## α-germanium selenide, W at the Ge position
DD-RSH-CAM results
remark: this charge state isn't settled
distance from the W atom to its nearest neighbour, Se (charge +1): 2.54 Å
displacement of the W atom from the lattice site (charge +1): 0.85 Å
distance from the W atom to its nearest neighbour, Se (charge 0): 2.55 Å
displacement of the W atom from the lattice site (charge 0): 0.93 Å
distance from the W atom to its nearest neighbour, Se (charge -1): 2.53 Å
displacement of the W atom from the lattice site (charge -1): 0.95 Å

## amorphous 1:4:1 indium-gallium-zinc oxide, Ga atom (neighbours O at 1.84, 1.85, 1.88 and 1.89 Å; nearest metal Ga at 3.14 Å; 4.55 Å from the defect) at an O vacancy (charge +1; the missing O was bonded to 1 In and 1 Ga; nearest metals Ga at 1.9 Å, In at 1.9 Å, Ga at 2.7 Å, Zn at 3.0 Å and Ga at 3.6 Å)
LAK on r2SCAN geometries results
remark: not checked against measurements; a learned potential made the glass; the isotropic part lacks core polarization; this form is never the stable one in HSE06
isotropic ⁶⁹Ga hyperfine coupling: 41.9 MHz
principal ⁶⁹Ga hyperfine value (smallest in size): 39.5 MHz
principal ⁶⁹Ga hyperfine value (middle in size): 39.8 MHz
principal ⁶⁹Ga hyperfine value (largest in size): 46.4 MHz

## amorphous SiO2 surface with a coverage of 4.1 OH/nm², etch step (*O)3SiF + NH3(g) → (*O)2SiF(NH2) + *OH (NH3 breaking the Si-O back bond), at the Si that starts bonded to F at 1.58, O at 1.60, O at 1.61 and O at 1.63 Å, whose 1.61 Å bond breaks, 1.45 nm² cell
HSE06-D3(BJ)//r2SCAN+rVV10 results
remark: not checked against measurements; one patch of a glass that a learned potential made; one site of one small amorphous model; the reference surface relaxed to a lower form; the surface is metastable, as it has a lower form
adsorption energy before reaction (negative if bound): -0.67 eV
reaction energy (from the separated reactants to the product): -0.75 eV
reaction energy (from the separated reactants to the product, at the best site found): -0.81 eV

## InGaZnO4 (amorphous, low density, 5.53 g/cm³), O atom (bonded to 2 Ga and 1 Zn at 1.86 to 1.95 Å), defect-free, quenched sample 6
r2SCAN with semicore states results
remark: such values missed their lab check; a learned potential made the glass
quadrupole coupling C_Q of ¹⁷O: 4.67 MHz

## Cr(CO)2⁻ + CO dissociation channel of gas-phase Cr(CO)3⁻
ωB97M-V//ωB97X-D3(BJ) results
remark: not checked against measurements; a ground state's spin is unsure; spin-contaminated
dissociation energy at 0 K: 1.46 eV

## single interstitial Zn atom in a-AlN, mean over cells' lowest sites
r2SCAN+rVV10 on r2SCAN geometries results
remark: not checked against measurements; a learned potential made the glass
transition level above valence band (+2/0): 1.29 eV

## OH-terminated amorphous TiO2 (4.1 OH nm⁻²), reaction Ru(tmm)(CO)3 → Ru(tmm)(CO)2* + CO (Ru(tmm)(CO)3 = tricarbonyl(trimethylenemethane)ruthenium) at a full inhibitor layer of bis(dimethylamino)dimethylsilane (bound by SiMe2(NMe2)2 + H* → SiC4H12N* + C2H7N; 2.0 per nm²), 1.46 nm² cell
r2SCAN+rVV10 results
remark: not checked against measurements; one patch of a glass that a learned potential made
transition-state energy (relative to the separated reactants): 1.28 eV
activation barrier (from the adsorbed state): 1.90 eV
shift of the transition-state energy by the inhibitor (inhibited less uninhibited surface, each at its best site): 0.30 eV
reaction energy (from the separated reactants to the adsorbed products): 1.03 eV
reaction energy (from the separated reactants to the separated products): 1.34 eV

## boron carbide (Cm, No. 8), interstitial Mo atom
HSE06 results
remark: a lower state may be missing; a charge may not be stable; this method missed its lab check on levels
zero phonon line (electron capture at charge +1): 2.36 eV
relaxation energy (electron capture at charge +1): 0.15 eV
mean phonon energy (electron capture at charge +1): 91 meV
lower bound on the Huang Rhys factor (electron capture at charge +1): 1.6
classical barrier to nonradiative capture (electron capture at charge +1): 8.45 eV
emission peak if radiative (electron capture at charge +1): 2.22 eV

## bixbyite indium oxide, Zn at the In position, charge 0, spin 1/2, on the In site with 6 O at a mean 2.19 Å, about C2 symmetry
HSE06 results
remark: a lower, rearranged state exists
net spin on all the In atoms: -0.03 electrons
net spin on all the O atoms: 1.02 electrons
net spin on all the Zn atoms: 0.01 electrons

## ordered In0.75Al0.25As (P-43m, No. 215), B at the Al position, an ordered alloy
DD-RSH-CAM results
only stable charge: 0.00 e

## LaCo2B2 (I4/mmm), r2SCAN structure
r2SCAN + spin-orbit coupling results
ballistic conductance per area (across the (001) plane): 0.569 ×10¹⁵ S/m²
ballistic conductance per area (across the (100) plane): 0.463 ×10¹⁵ S/m²
ballistic conductance per area (across the (110) plane): 0.482 ×10¹⁵ S/m²
ballistic conductance per area (across the (101) plane): 0.476 ×10¹⁵ S/m²
ballistic conductance per area (across the (111) plane): 0.491 ×10¹⁵ S/m²

## monoclinic ZrO2(-111) with a bridging hydroxyl coverage of 4.5 OH/nm², reaction (O)2Zr(NEtMe)2* + H2O → (O)2Zr(NEtMe)(OH)* + HNEtMe (co-reactant's ligand exchange; following O-H* + Zr(NEtMe)4 → O-Zr(NEtMe)3* + HNEtMe and then O-H* + O-Zr(NEtMe)3* → (O)2Zr(NEtMe)2* + HNEtMe; the grafted Zr is bonded to four O of the surface), 1.33 nm² cell
r2SCAN+rVV10 results
remark: the reference surface relaxed to a lower form
zero-point correction to the activation barrier (from an intermediate): -0.01 eV
zero-point correction to the transition-state energy (relative to the separated reactants): 0.01 eV
zero-point correction to the adsorption energy before reaction: 0.11 eV
zero-point correction to the reaction energy (from the separated reactants to the separated products): 0.13 eV

## HfO2 (Pca21), N on O's site, charge +2, spin 1/2, on the O site with 3 Hf at a mean 2.10 Å, about C1 symmetry, nucleus: Hf with 7 O at 2.03 to 2.42 Å, 3.22 Å from the atom with the most spin
PBEsol on HSE06 geometries results
remark: the electron may be partly the host's own; the isotropic part lacks core polarization
isotropic ¹⁷⁷Hf hyperfine coupling a: 20.8 MHz
axial ¹⁷⁷Hf hyperfine coupling b (A∥ = a + 2b): 2.57 MHz

## amorphous 3:1:2 indium-gallium-zinc oxide, Ga atom (bonded to 5 O at 1.90 to 2.16 Å), defect-free, quenched sample 2
r²SCAN results
remark: such values missed their lab check; a learned potential made the glass
quadrupole coupling C_Q of ⁷¹Ga: -13.5 MHz
field-gradient asymmetry η: 0.76

## tetragonal BaTiO3(001) thin film (space group P4mm) with chromium (001) top and bottom electrodes shorted together, 17 cation planes thick, ending in BaO, bcc Cr strained to fit the film, abrupt single-domain model, polarity named as it started
PBEsol on r2SCAN+rVV10 geometries results
remark: not checked against measurements; the film lost most of its polarization as it relaxed; carriers spilled into the film in r2SCAN+rVV10, so barriers and fields reflect a pinned band edge, not the interface; rough, as the potential in the film isn't linear
out-of-plane electric field in the film (negative if it opposes the polarization): 0.0 MV/cm

## diamond cubic silicon, Mo substitutional, charge -1, spin 1/2, about D2d symmetry, nucleus: Si with 4 Si at 2.35 to 2.36 Å, 3.87 Å from the atom with the most spin, mean of 4 alike
HSE06 results
remark: the isotropic part lacks core polarization
principal ²⁹Si hyperfine value (smallest in size): -32.1 MHz
principal ²⁹Si hyperfine value (middle in size): -32.1 MHz
principal ²⁹Si hyperfine value (largest in size): -38.0 MHz

## interstitial H near the interface of amorphous Al2O3 on amorphous InGa3Zn2O8, 5.5 Å into the amorphous InGa3Zn2O8 from interface 2, bonded to 1 O at charge +1, bonded to 2 Ga at charge -1
TASK results
remark: one site in one model; one charge is only metastable; the glass itself may hold the carrier; the same calculation in HSE06 missed its lab check
transition level above valence band of amorphous InGa3Zn2O8 (+1/-1): 2.76 eV

## cod adsorbed on Ru(0001), cod: 1,5-cyclooctadiene
rev-vdW-DF2 results
remark: this method missed its lab check
adsorption energy (negative if bound): -2.36 eV
formation energy (against CH4(g) and H2(g)): 5.82 eV

## gas-phase reaction SiH2(NEt2)2 → SiH(NEt2) + HNEt2
transition-state theory on PBE0-D3(BJ) results
remark: not checked against measurements
log10 of the high-pressure rate constant in s⁻¹ (200 °C): -16.8
log10 of the high-pressure rate constant in s⁻¹ (300 °C): -11.6
log10 of the high-pressure rate constant in s⁻¹ (400 °C): -7.9

## pristine Cu(111) against hydroxylated m-ZrO2(-111) carrying 4.5 μ-OH per nm², initial uptake of HfCl4 after the inhibitor pyridine (100 Pa; a layer with a one-molecule gap in each cell wherever it stays), precursor at 10 Pa
transition-state theory on optB88-vdW//r2SCAN+rVV10 (no better than guessing on published processes) results
remark: r2SCAN+rVV10 missed its lab check on sticking probabilities; first steps on ideal surfaces, not a film's selectivity; the limits are for a further step that takes 1 s or no time; this approach missed its lab check on selectivity; uptake on Cu(111) is rough; uptake on ZrO2 may be too high
lower limit of log10 of the uptake rate on Cu(111) over that on ZrO2 (150 °C): -8.1
lower limit of log10 of the uptake rate on Cu(111) over that on ZrO2 (250 °C): -9.6
lower limit of log10 of the uptake rate on Cu(111) over that on ZrO2 (350 °C): -10.6
upper limit of log10 of the uptake rate on Cu(111) over that on ZrO2 (150 °C): 0.0
upper limit of log10 of the uptake rate on Cu(111) over that on ZrO2 (250 °C): 0.0
upper limit of log10 of the uptake rate on Cu(111) over that on ZrO2 (350 °C): 0.0

## wurtzite zinc oxide, F_i migration, path: the lowest for long-range travel within one plane, charge -1
r²SCAN results
remark: a rival form or path lies close; not checked against measurements
migration barrier at a hydrostatic volume change of -1.5%: 0.713 eV
migration barrier at a hydrostatic volume change of +1.5%: 0.674 eV
migration barrier at -2% biaxial strain in the (001) plane: 0.738 eV
migration barrier at +2% biaxial strain in the (001) plane: 0.623 eV
migration barrier at -1% strain under uniaxial stress along [100] in the most favourable orientation: 0.671 eV
migration barrier at +1% strain under uniaxial stress along [100] in the most favourable orientation: 0.657 eV

## CH3CH2CH2 adsorbed on Si-terminated NbSi2(10-12)
RPBE//rev-vdW-DF2 results
remark: the same calculation in rev-vdW-DF2 missed its lab check
formation energy (against CH4(g) and H2(g)): 2.01 eV

## unmodified α-Al2O3(0001) surface, ligand transfer O* + NbF5 → O-NbF4* + F*, which hands F to a top Al atom (originally bonded to 3 O), 1.37 nm² cell
HSE06-D3(BJ)//r2SCAN+rVV10 results
remark: not checked against measurements; a higher saddle may lie on the way
activation barrier (from the adsorbed state): 0.10 eV
transition-state energy (relative to the separated reactants): -4.24 eV
reverse barrier: 0.16 eV
overall barrier (largest rise from any state to a later one): 0.10 eV

## perovskite SrTiO3 with 1 Hf for Ti in 4 formula units, (110) film at +2% biaxial strain, space group P1, pseudocubic axes a ≤ b
r2SCAN+rVV10 results
remark: not checked against measurements; for one orientation of the dopants; omits the quantum motion that keeps real SrTiO3 non-polar; includes local shifts around the defects
mean polar displacement of Ti along a: 0.063 Å
mean polar displacement of Ti along b: 0.059 Å
mean polar displacement of Ti along c: 0.100 Å

## hcp Ru(0001) / one sheet of graphene / hcp Ru(0001) junction, listed from the bottom up, matched at 13:16:13 surface cells, strained by up to 0.5%, each crystal's close-packed rows turned from the last one's by 14° then 14°, taking the sheet's zigzag rows
r2SCAN+rVV10 results
remark: an idealized interface; a layer is distorted or partly rebuilt
interlayer spacing (between the graphene and the upper Ru): 2.55 Å
shortest C-Ru distance (between the graphene and the upper Ru): 2.20 Å

## beta-gallium oxide, Co at the Ga position, charge -1, spin 3/2, on the Ga site with 6 O at a mean 2.00 Å, about Cs symmetry, nucleus: O with 2 Ga at 1.81 Å and 1 Co at 2.00 Å, 2.0 Å from the atom with the most spin
r2SCAN on HSE06 geometries results
remark: in a test radical the isotropic part was over 25% off the all-electron value
isotropic ¹⁷O hyperfine coupling a: -20.6 MHz
axial ¹⁷O hyperfine coupling b (A∥ = a + 2b): -1.72 MHz

## the gas-phase dissociative electron attachment e⁻ + W(CO)5(NCMe) → W(CO)4(NCMe)⁻ + CO, NCMe: acetonitrile
B2GP-PLYP-D3(BJ)//ωB97X-D3(BJ) results
remark: not checked against measurements
thermochemical threshold energy at 0 K: 0.66 eV

## monoclinic (P21/c) Hf0.5Zr0.5O2 with Gd on 6.25% of cation sites and F on 3.12% of anion sites, stress-free, one quasi-random Hf15Zr15Gd2O62F2 cell
r2SCAN+rVV10 results
mean static permittivity (at fixed strain): 18.3
lowest principal static permittivity (at fixed strain): 15.3
middle principal static permittivity (at fixed strain): 19.0
highest principal static permittivity (at fixed strain): 20.6

## an adlayer of NH3 on Co/Si-terminated CoSi2(110), 1.21 nm² cell
harmonic free energies on RPBE//rev-vdW-DF2 results
remark: not checked against measurements; rough, and ignores reactions
equilibrium coverage (200 °C, under 10 Pa of NH3): 0.0 per nm²
equilibrium coverage (300 °C, under 10 Pa of NH3): 0.0 per nm²
equilibrium coverage (400 °C, under 10 Pa of NH3): 0.0 per nm²

## reaction HCl* + O* → OH* + Cl* on Si-terminated C54-TiSi2(111)
harmonic transition-state theory on RPBE//rev-vdW-DF2 results
log10 of the backward rate constant in s⁻¹ (300 °C, per site at unit coverages): 9.4

## gas-phase reaction GeI2 → GeI + I
a collision-limit estimate on PBE0-D3(BJ) results
remark: not checked against measurements; spin-orbit coupling is treated only roughly
log10 of an upper bound on the high-pressure rate constant in s⁻¹ (200 °C): -13.1
log10 of an upper bound on the high-pressure rate constant in s⁻¹ (300 °C): -8.1
log10 of an upper bound on the high-pressure rate constant in s⁻¹ (400 °C): -4.6

## Al on the Ni site at the coincidence interface between NiAl(110) and Si-terminated 3C-SiC(111), one antisite atom per 1.16 nm², matched at 10:14 surface cells, rotated by 10.9°, SiC strained by 1.4% and -0.6%
r²SCAN results
remark: not checked against measurements; an idealized interface, with no sites tried inside the SiC; a lower, rearranged form isn't counted; a lower, rearranged form on a fracture surface isn't counted
free-surface segregation energy from a substitutional site in bulk NiAl (negative if bound) (antisite atom on the NiAl fracture surface): -1.21 eV